First-principles data

Fm-3m CaF2(110) on R-3m CaCN2(01-12) was studied in r2SCAN+rVV10, where its work of separation equals 1.15 J/m^2, its smallest cross-interface atomic separation equals 2.42 Å and its interface dipole (ID) equals -1.31 eV.
Ta(110) on TiO2(110) (brookite structure) was studied in r2SCAN+rVV10 with HSE06 band edges, where its φ<sub>Bn</sub> equals 0.267 eV.
Within HSE06 + spin-orbit coupling, the Ga<sub>0.5</sub>In<sub>0.5</sub>As/Al<sub>0.25</sub>Ga<sub>0.75</sub>As<sub>0.4375</sub>Sb<sub>0.5625</sub> interface, coherently strained to (001)-oriented InP is found to have a CBO (Al0.25Ga0.75As0.4375Sb0.5625 − Ga0.5In0.5As) of 0.720 eV, a VBO (Ga0.5In0.5As − Al0.25Ga0.75As0.4375Sb0.5625) of -0.332 eV, a calculated E<sub>g</sub>(Ga0.5In0.5As) of 0.652 eV and a calculated E<sub>g</sub>(Al<sub>0.25</sub>Ga<sub>0.75</sub>As<sub>0.4375</sub>Sb<sub>0.5625</sub>) of 1.04 eV.
InP(100) covered by ScSi was studied in r²SCAN, where its interfacial energy equals -1.20 J/m^2.
the cubic BaZrO<sub>3</sub>(100)/cubic InAs(110) heterointerface, lattice match 2 was studied in r2SCAN+rVV10 with HSE06 band edges, where its VBO (BaZrO<sub>3</sub> − InAs) equals -1.97 eV and its CBO (BaZrO<sub>3</sub> − InAs) equals 2.42 eV.
Within r2SCAN+rVV10, monoclinic HfO<sub>2</sub>(10-1) covered by hexagonal Zr(10-10) (remark: this method failed a lab check: work of separation) is found to have a work of separation of 2.80 J/m^2.
Within r2SCAN+rVV10 with HSE06 band edges, Fm-3m CdO(100) on P41212 TeO2(101) is found to have a VBO (CdO − TeO<sub>2</sub>) of 0.646 eV and a CBO (CdO − TeO<sub>2</sub>) of -2.60 eV.
rhombohedral Al<sub>2</sub>O<sub>3</sub>(0001) covered by tetragonal WSi<sub>2</sub>(101) was studied in r2SCAN+rVV10 (remark: this method failed a lab check: work of separation), where its work of separation equals 1.36 J/m^2.
Within r2SCAN+rVV10, hexagonal CaAgAs(10-10) covered by hexagonal BN(0001) is found to have a work of separation of 0.532 J/m^2, a smallest cross-interface atomic separation of 2.70 Å and an interface dipole (ID) of -0.789 eV.
Within r2SCAN+rVV10, trigonal Ta<sub>6</sub>CN<sub>2</sub> (space group P-31m) is found to have a formation energy per atom of -1.0 eV per atom.
tetragonal TaOs<sub>4</sub>Al<sub>3</sub> (space group P4/mmm) was studied in r²SCAN, where its crystallographic density D<sub>x</sub> equals 15.01 g/cm3, its E<sub>hull</sub> (compound itself excluded from the hull) equals 14 meV/atom, its E<sub>coh</sub> per atom equals 6.95 eV per atom and its density of states at the Fermi level equals 0.50 per eV per atom.
Within r2SCAN+rVV10, orthorhombic Hg<sub>4</sub>InGa<sub>7</sub>O<sub>16</sub> (space group Pmc2<sub>1</sub>) is found to have a crystallographic density D<sub>x</sub> of 8.19 g/cm3, an E<sub>hull</sub> (compound itself excluded from the hull) of 44 meV/atom and an E<sub>coh</sub> per atom of 4.18 eV per atom.
Within r2SCAN+rVV10, orthorhombic ZnSb(010) covered by cubic NaBr(100) is found to have a work of separation of 0.217 J/m^2, a smallest cross-interface atomic separation of 2.67 Å and an interface dipole (ID) of -0.754 eV.
P42/mnm ZnF2(100) on I-42d CuBS2(103) was studied in r2SCAN+rVV10 with HSE06 band edges, where its VBO (ZnF<sub>2</sub> − CuBS<sub>2</sub>) equals -4.19 eV and its CBO (ZnF<sub>2</sub> − CuBS<sub>2</sub>) equals -0.771 eV.
rhombohedral Al<sub>2</sub>O<sub>3</sub>(01-12) covered by tetragonal SnO<sub>2</sub>(100), lattice match 2 was studied in r2SCAN+rVV10, where its work of separation equals 1.73 J/m^2, its smallest cross-interface atomic separation equals 1.83 Å and its interface dipole (ID) equals 1.94 eV.
Within G0W0@r2SCAN (with r2SCAN's spin-orbit coupling added), Y2O3 (space group R-3c) is found to have a calculated lowest direct energy gap at the G0W0 level including spin–orbit interaction of 6.65 eV and a calculated G0W0+SOC direct–fundamental gap difference of 0.06 eV.
Within r2SCAN+rVV10, cubic Cs<sub>2</sub>SnCl<sub>6</sub>(111) covered by cubic Rb<sub>2</sub>SnCl<sub>6</sub>(111) is found to have a work of separation of 0.313 J/m^2, a smallest cross-interface atomic separation of 3.58 Å and an interface dipole (ID) of 0.250 eV.
Within r²SCAN, tetragonal Nb<sub>9</sub>AuIn (space group I4mm) is found to have an E<sub>hull</sub> (compound itself excluded from the hull) of 28 meV/atom and a density of states at the Fermi level of 0.78 per eV per atom.
Within r2SCAN+rVV10, P-6m2 WN(10-10) on Fm-3m CaSe(100) is found to have a smallest cross-interface atomic separation of 3.18 Å and an interface dipole (ID) of 1.14 eV.
Pnma CaTiO3(001) on P-4m2 AlInP2(100) [zincblende (110)] was studied in r2SCAN+rVV10 with HSE06 band edges, where its VBO (CaTiO<sub>3</sub> − AlInP<sub>2</sub>) equals -3.45 eV and its CBO (CaTiO<sub>3</sub> − AlInP<sub>2</sub>) equals -1.71 eV.
Within r2SCAN+rVV10 with HSE06 band edges, a CsCl-type PrMg(110)/cubic ZnS(110) stack (remark: this method failed a lab check: a barrier's change between two metals on one substrate; 4f levels left out) is found to have a φ<sub>Bn</sub> of 1.00 eV and a φ<sub>Bp</sub> of 2.40 eV.
Within r2SCAN+rVV10, trigonal CaMg<sub>2</sub>N<sub>2</sub>(0001) covered by hexagonal AlN(0001)B, lattice match 2 is found to have a work of separation of 2.45 J/m^2, a smallest cross-interface atomic separation of 1.77 Å and an interface dipole (ID) of -0.245 eV.
I4/m Nb5Se4(100) on P63mc AlN(11-20) was studied in r2SCAN+rVV10 (remark: this method failed a lab check: work of separation), where its work of separation equals 0.204 J/m^2.
cubic Hf<sub>6</sub>Al<sub>2</sub>O (space group Fm-3m) was studied in r²SCAN, where its formation energy per atom equals -0.8 eV per atom.